DFT results

compound; symmetry; method; result
C10H18N2O6Zn2; P2_1/c, monoclinic; r2SCAN+rVV10; "mean Bader basin volume (N) 8.7 Å³; mean Bader basin volume (H) 5.3 Å³; mean Bader basin volume (Zn) 11.1 Å³; mean Bader basin volume (C) 7.0 Å³; mean Bader basin volume (O) 15.9 Å³"
Y2MgAl2; Cmmm, orthorhombic; DFT (r2SCAN); "mean Bader basin volume (Y) 19.6 Å³; mean Bader basin volume (Mg) 23.2 Å³; mean Bader basin volume (Al) 28.9 Å³"